Simulation summary

Sc4TiN4 [I4/m, no. 87], (100) slab, film thickness 3.5 Å; r2SCAN meta-GGA; avg. NN distance rNN 2.065 Å; film thickness (nucleus to nucleus) 3.021 Å; smallest interatomic separation 1.983 Å
Sr3RhN3 [P6_3/m, no. 176], (0001) slab, film thickness 5.3 Å; r2SCAN meta-GGA; avg. NN distance rNN 2.175 Å; film thickness (nucleus to nucleus) 2.683 Å; smallest interatomic separation 1.874 Å
Ca2Pt2Cd, (010) surface slab, approximately 9 Å thick, with Pd on the outermost Pt sites; GGA-PBEsol; avg. NN distance rNN 2.756 Å; thickness between the outermost atoms 8.019 Å; distance from a substituted site to the nearest host atom in the film 2.529 Å
TiTa2Nb2 [C2/m], (110) surface, 13.0 Å film; r2SCAN meta-GGA; avg. NN distance rNN 2.731 Å; film thickness (nucleus to nucleus) 11.91 Å; smallest interatomic separation 2.652 Å
MgTiAu4 [P4/mmm], (101) surface, 12.7 Å film; r2SCAN meta-GGA; avg. NN distance rNN 2.751 Å; film thickness (nucleus to nucleus) 11.74 Å; smallest interatomic separation 2.591 Å
Mg3Pt7 [C2/m], (100) surface, 20.8 Å film; r2SCAN meta-GGA; avg. NN distance rNN 2.710 Å; film thickness (nucleus to nucleus) 19.42 Å; smallest interatomic separation 2.632 Å
La3AuZn2 [P4/mmm, no. 123], (110) slab, film thickness 5.3 Å; r2SCAN meta-GGA; avg. NN distance rNN 3.023 Å; film thickness (nucleus to nucleus) 3.152 Å; smallest interatomic separation 3.006 Å
BaRh2Zn [R-3m, no. 166], (10-10) slab, film thickness 7.7 Å; r2SCAN meta-GGA; avg. NN distance rNN 2.567 Å; film thickness (nucleus to nucleus) 6.585 Å; smallest interatomic separation 2.406 Å
Ag4Zn5 [I4/mmm, no. 139], (100) slab, film thickness 4.1 Å; r2SCAN meta-GGA; avg. NN distance rNN 2.670 Å; film thickness (nucleus to nucleus) 2.828 Å; smallest interatomic separation 2.624 Å
Hf2TaSSe5 [Cm, no. 8], atomically thin sheet, 1-layer-thick film; r²SCAN+D3(BJ); avg. NN distance rNN 2.585 Å; thickness between the outermost atoms 3.228 Å; cell parameter a 3.638 Å; cell parameter along the b axis 18.96 Å
BaIn3Bi2 [C2/m, no. 12], (001) slab, film thickness 7.9 Å; r2SCAN meta-GGA; avg. NN distance rNN 3.151 Å; film thickness (nucleus to nucleus) 5.998 Å; smallest interatomic separation 2.906 Å
SnS [I4/m], (100) surface, 5.5 Å film; HSE06 hybrid DFT; avg. NN distance rNN 2.583 Å; film thickness (nucleus to nucleus) 3.071 Å; smallest interatomic separation 2.566 Å
AgGe2As3 [Cc, no. 9], (010) slab, film thickness 18.3 Å; r2SCAN meta-GGA; avg. NN distance rNN 2.436 Å; film thickness (nucleus to nucleus) 16.70 Å; smallest interatomic separation 2.377 Å
Ti5V3C2N2 [Cm], (010) surface, 3.4 Å film; r2SCAN meta-GGA; avg. NN distance rNN 1.981 Å; film thickness (nucleus to nucleus) 2.743 Å; smallest interatomic separation 1.946 Å
HfTiCu [I4mm, no. 107], (110) slab, film thickness 6.4 Å; r2SCAN meta-GGA; avg. NN distance rNN 2.629 Å; film thickness (nucleus to nucleus) 4.392 Å; smallest interatomic separation 2.557 Å
BaGaTaO5 [C2/c, no. 15], (110) slab, film thickness 10.7 Å; HSE06 hybrid DFT; avg. NN distance rNN 1.941 Å; film thickness (nucleus to nucleus) 8.905 Å; smallest interatomic separation 1.811 Å
TaV2Co5 [I4/mmm, no. 139], (100) slab, film thickness 3.6 Å; GGA-PBEsol; avg. NN distance rNN 2.264 Å; film thickness (nucleus to nucleus) 2.092 Å; smallest interatomic separation 2.237 Å
ordered Cs0.5K0.5CdSb [P-3m1, no. 164], (11-20) slab, film thickness 4.8 Å; r2SCAN meta-GGA; avg. NN distance rNN 3.153 Å; film thickness (nucleus to nucleus) 5.128 Å; smallest interatomic separation 2.800 Å
Ti2Ni, (101) surface slab, ~14 Å thick ({310} of the parent cubic lattice), outermost Ti replaced by Nb; GGA-PBEsol; avg. NN distance rNN 2.567 Å; thickness between the outermost atoms 13.11 Å; distance from a substituted site to the nearest host atom in the film 2.602 Å
Ag3Al [P-6m2], (11-20) surface, 7.2 Å film; r2SCAN meta-GGA; avg. NN distance rNN 2.714 Å; film thickness (nucleus to nucleus) 5.678 Å; smallest interatomic separation 2.663 Å
Ag2GaAl4 [R-3m, no. 166], (11-20) slab, film thickness 6.0 Å; r2SCAN meta-GGA; avg. NN distance rNN 2.661 Å; film thickness (nucleus to nucleus) 4.386 Å; smallest interatomic separation 2.623 Å
diyttrium carbide electride, (10-11) slab, film thickness 15.2 Å; r2SCAN meta-GGA; avg. NN distance rNN 2.426 Å; film thickness (nucleus to nucleus) 13.83 Å; smallest interatomic separation 2.341 Å
Li2NiO2 [P-3m1, no. 164], (0001) slab, film thickness 9.9 Å; HSE06 hybrid DFT; avg. NN distance rNN 1.934 Å; film thickness (nucleus to nucleus) 8.579 Å; smallest interatomic separation 1.880 Å
Sn3AsTe2 [C2/m, no. 12], (001) slab, film thickness 19.7 Å; r2SCAN meta-GGA; avg. NN distance rNN 2.967 Å; film thickness (nucleus to nucleus) 17.91 Å; smallest interatomic separation 2.790 Å